Simulation summary

| formula | space group | theory | remark | result | experiment |
|---|---|---|---|---|---|
| TiNi | I4/mmm | r²SCAN | - | formation energy -0.35 eV/atom | TiNi (phase not stated): formation enthalpy -67 kJ/mol (298 K) |
| orthorhombic MgCuAs2 | No. 69 | r²SCAN | - | volume 18.0 Å³/atom | - |
| TaNb2Co9 | R-3m | r²SCAN | - | sizes of spin moments (with spin-orbit coupling, Ta) 0.28 μB; sizes of spin moments (with spin-orbit coupling, Nb) 0.34 μB; net spin moment (with spin-orbit coupling) 5.61 μB per formula unit | - |
| hexagonal ScCr6P4 | No. 187 | r²SCAN | - | states at the Fermi level 0.32 per eV per atom | - |
| rhombohedral Cs3Y2Br9 | No. 167 | r2SCAN+rVV10 | - | distance to the next valence band 0.06 eV | - |
| monoclinic C10H6N2O4S2 | No. 14 | HSE | - | calculated band gap 1.82 eV | - |
| tetragonal BaPb2BrF5 | No. 129 | r²SCAN | - | elastic constant (C11) 67.8 GPa; elastic constant (C12) 37.8 GPa; elastic constant (C13) 29.7 GPa; elastic constant (C33) 52.3 GPa; elastic constant (C44) 11.5 GPa; elastic constant (C66) 34.8 GPa | - |
| tetragonal Ca2Pt4AlGe3 | No. 115 | r²SCAN | - | electrons per atom (filled shells, Ge 4p) 3.1; band centre from the Fermi level (filled shells, Ge 4p) -3.97 eV | - |
| RbKGeSeS2 | C2/m | r2SCAN+rVV10 | - | volume 29.6 Å³/atom | - |
| monoclinic Ti2Pd3Au4 | No. 12 | r²SCAN | - | volume 16.0 Å³/atom | - |
| BaTiO3 | C2/c | r²SCAN | - | energy above hull 113 meV/atom; cohesive energy 6.34 eV/atom; density 4.34 g/cm³ | BaTiO3 (perovskite, P4mm): density 6.02 g/cm³ |
| Ga2SiTe | I-42d | r2SCAN+rVV10 | - | distance to the next valence band 0.00 eV | - |
| orthorhombic Y5Pt2Au2 | No. 64 | r²SCAN | - | interband ε2 (3 eV) 7.2; interband ε2 (5 eV) 7.0 | - |
| monoclinic HfTiRh2Bi2 | No. 6 | r2SCAN shifted to the HSE06 gap | - | calculated onset above band gap 0.09 eV; onset of direct absorption at 10 per μm 1.75 eV; direct absorption at 589 nm 28 per μm; efficiency of an ideal solar cell 0.5 μm thick by direct absorption 30.4 % | - |
| Ba3CoRu2O9 | P-3m1 | HSE | - | calculated least direct gap 2.11 eV | - |
| tetragonal PdZnAl4 | No. 141 | r²SCAN | metallic, and in good metals electrons carry most of the heat | bulk over shear modulus 2.06; longitudinal sound speed 6.05 km/s; transverse sound speed 3.29 km/s; mean sound speed 3.67 km/s; Debye temperature 424 K; minimum lattice thermal conductivity 1.1 W/(m K) | - |